DFT results

Tl2SiTe3 in P21/c, temperature: 300 | r²SCAN+rVV10 | lattice thermal conductivity in its best direction at 300 K by the Boltzmann equation in r2SCAN: 0.32 W/(m K) | mean lattice thermal conductivity with one isotope of each element at 300 K by the Boltzmann equation in r2SCAN: 0.28 W/(m K) | share of the heat-carrying phonons' scattering that is by four-phonon collisions at 300 K by the Boltzmann equation in r2SCAN: 15.0 % | free path beyond which half of the heat is carried at 300 K by the Boltzmann equation in r2SCAN: 12.9 nm | lattice thermal conductivity along a at 300 K by the Boltzmann equation in r2SCAN: 0.31 W/(m K) | lattice thermal conductivity along b at 300 K by the Boltzmann equation in r2SCAN: 0.24 W/(m K)
ScAlTeO6 in P312, temperature: 300 | DFT-r2SCAN | lattice thermal conductivity in its best direction at 300 K by the Boltzmann equation in r2SCAN: 15.56 W/(m K) | mean lattice thermal conductivity with one isotope of each element at 300 K by the Boltzmann equation in r2SCAN: 14.55 W/(m K) | share of the heat-carrying phonons' scattering that is by four-phonon collisions at 300 K by the Boltzmann equation in r2SCAN: 2.1 % | free path beyond which half of the heat is carried at 300 K by the Boltzmann equation in r2SCAN: 51.1 nm | lattice thermal conductivity along a at 300 K by the Boltzmann equation in r2SCAN: 15.56 W/(m K) | lattice thermal conductivity along b at 300 K by the Boltzmann equation in r2SCAN: 15.56 W/(m K)